magnesium monoxide (MgO) [Fm$\bar{3}$m, #225], sodium-for-magnesium substitution next to a magnesium vacancy, charge +1, spin 2, about C2v symmetry, nucleus: Na with 6 O at 2.21 to 2.25 Å, part of the defect, 2.25 Å from the atom with the most spin / HSE06 (remark: the isotropic part lacks core polarization) / smallest-magnitude principal value of the ²³Na hyperfine tensor: -1.20 MHz / principal ²³Na hyperfine coupling constant (intermediate in magnitude): -1.79 MHz / A(²³Na) principal component of largest magnitude: -2.62 MHz